compound  case  theory  remark  lower limit of log10 of the uptake rate on Cl-terminated Si over that on HfO2 (250 °C)  lower limit of log10 of the uptake rate on Cl-terminated Si over that on HfO2 (400 °C)  upper limit of log10 of the uptake rate on Cl-terminated Si over that on HfO2 (250 °C)  upper limit of log10 of the uptake rate on Cl-terminated Si over that on HfO2 (400 °C)
Si(100)-(2×1), with one Cl on each dimer atom versus amorphous HfO2 with 6.7 OH per nm²  initial uptake of MoO2Cl2 after the inhibitor butanethiol (100 Pa; a layer with a one-molecule gap in each cell wherever it stays), precursor at 10 Pa  transition-state theory on HSE06-D3(BJ)//r2SCAN+rVV10 (no better than guessing on published processes)  r2SCAN+rVV10 missed its lab check on sticking probabilities; first steps on ideal surfaces, not a film's selectivity; one patch of a glass that a learned potential made; the limits are for a further step that takes 1 s or no time; this approach missed its lab check on selectivity  -13.7  -14.6  -7.4  -6.8